Calculated properties

At the r2SCAN+rVV10 level, an Ar interstitial in 2H-MoTe₂ (No. 194) (remark: this charge state isn't settled) shows an Ar–Te nearest-neighbour bond length for charge 0 of 2.94 Å.